Formula & Space group & Theory & Calculated bandgap [eV] & experimental value \\
\hline
orthorhombic gadolinium scandate & - & r2SCAN & 4.6 & - \\
Li2Co3NbO8 & P4332 & HSE06 & 3.9 & - \\
MgZnSi2Sb4 & I-4, tetragonal & DD-r2SCANH with spin-orbit coupling & 0.9 & - \\
chalcopyrite magnesium germanium phosphide & - & HSEsol & 1.9 & MgGeP2 (sphalerite, F-43m): band gap 2.0 eV \\